DFT results

1. Si3N4 with an overlayer of SiO2, Si atom (bonded to 3 O at 1.65 to 1.67 Å and 1 Si at 2.63 Å; 1.4 Å from the defect's centre; 1.8 Å into the amorphous SiO2 from the interface) at an O vacancy (charge 0; 2.7 Å into the amorphous SiO2 from the interface) in a stack: r²SCAN ΔSCF on HSE06 geometries (remark: atoms' shifts narrowly missed their lab check; one small model of the interface; the frozen core made Si's shifts 12% too large in test molecules; includes this model's interface dipole) Si 2p chemical shift from the average binding energy in the bulk-like region of the amorphous Si3N4 in the absence of the defect 1.14 eV
2. Co substituting for Si at the coincidence interface of B20 CoSi(001) with TiN(001), Γ = 1/0.77 nm⁻² (antisite atoms), 4:9 surface-cell registry, azimuthal rotation 0°, TiN strained -2.4% and -2.4%: r²SCAN (remark: not checked against measurements; an idealized interface, with no sites tried inside the TiN; the host has moments that may be an artifact; the interface was relaxed in a higher electronic state; may not be fully relaxed) free-surface segregation energy from a substitutional site in bulk CoSi (negative if bound) (antisite atom on the TiN fracture surface) 3.15 eV
3. tetragonal barium metatitanate (P4mm), Ba-site Ni: r²SCAN (remark: the perfect host is probably unstable at 0 K) unpaired electron count at charge +2 2, unpaired electron count at charge +1 1, unpaired electron count at charge -1 1, on-site magnetic moment of Ni in the +2 charge state, integrated over the PAW sphere 0.95 μB, on-site magnetic moment of Ni in the +1 charge state, integrated over the PAW sphere 0.81 μB, on-site magnetic moment of Ni in the -1 charge state, integrated over the PAW sphere 0.92 μB
4. gaseous SiCl3(O2CH)⁻, doublet, anion of: trichloro(formato)silane: ωB97X-D3(BJ) highest Hirshfeld spin population among the chlorine atoms 0.20, Hirshfeld spin population on the formato ligand 0.03
5. InGaZnO4 (P2/m), Sb on Ga's site, Ga and Zn ordered in rows, charge +1, spin 1/2, about Cs symmetry: HSE (remark: this charge is never the stable one) total spin population on the Ga atoms 0.04 electrons, total spin population on the In atoms 0.01 electrons, total spin population on the O atoms 0.61 electrons, total spin population on the Sb atoms 0.29 electrons, total spin population on the Zn atoms 0.04 electrons
6. otherwise H-terminated 4H-SiC(0001), reaction SiHCl(g) → SiHCl* (addition to dangling bonds; the Si atom bridges the two sites) at two neighbouring top atoms (bare Si and bare Si), periodic surface cell, 0.98 nm²: ωB97M-V//r²SCAN+rVV10 (remark: not checked against measurements; its electronic state is in doubt) energy of reaction, from isolated reactants to product -3.91 eV
7. α-Al2O3 (0001) (hydroxylated, bridging OH: 15.3 nm⁻²), C atom (in a molecule with no bond to the surface; bonded to H and 2 O) of intact adsorbed HCOOH, surface coverage 0.73 nm⁻²: HSE06 ΔSCF on r²SCAN+rVV10 geometries (remark: not checked against measurements; less sure, as electrons probably drifted into a level that the hole pulls down) ΔE_b(C 1s) relative to the C site with bonds to H and 2 O in an isolated HCOOH molecule -2.08 eV
8. gas-phase dissociative electron attachment e⁻ + LiMe → Li⁻ + CH3: r²SCAN-D4//ωB97X-D3(BJ) (remark: not checked against measurements) E_th (thermochemical, 0 K) 1.32 eV
9. decomposition of adsorbed SiBr2(CH3)2 to adsorbed SiBr2CH3 and adsorbed CH3 on the Mo(110) surface: harmonic transition-state theory on r²SCAN+rVV10//rev-vdW-DF2 (remark: the same calculation in rev-vdW-DF2 missed its lab check on barriers; the path may rise further; only an estimate, as no saddle converged; further bonds break past the saddle) log10 of the forward rate constant in s⁻¹ at 200 °C 11.0, log10 of the forward rate constant in s⁻¹ at 300 °C 11.2, log10 of the forward rate constant in s⁻¹ at 400 °C 11.4, log10 k_b (s⁻¹ per site, unit coverages) at 300 °C 9.5, log10 of the reactive sticking coefficient at 300 °C 0.0
10. W at the Σ11 (113)[1-10] symmetric tilt grain boundary in fcc Cu, substituting for Cu, 4.72 solute atoms per nm²: LAK + Landauer transport (remark: the same calculation in r2SCAN missed its lab check on pure metals' clean boundaries; may not be converged) solute-induced increase in specific grain boundary resistance 1.15 fΩ m², AR 1.22 fΩ m², R̄ 58.0 %, conductance per area from the Landauer formula 0.4762 ×10¹⁵ S/m²
11. Si(100)-(2×1), with one H on each dimer atom, after replacing 1.7 H per nm² by I, reaction H(surface) + HI(g) → I(surface) + H2(g), 1.18 nm² cell: HSE06//r²SCAN+rVV10 (remark: r2SCAN+rVV10 missed its lab check on metals) ΔE_r averaged over coverage from 0 to this value -0.73 eV, mean energy of reaction for raising the coverage from 0.8 per nm² to this value -0.72 eV
12. gas-phase reaction Al(C2H5)Br2 → Al(C2H5)Br + Br: a collision-limit estimate on r²SCAN-D4//PBE0-D3(BJ) with Lindemann falloff (remark: not checked against measurements) common logarithm of an upper bound to k in s⁻¹ at 300 °C, N2 bath gas at 100 Pa -20.5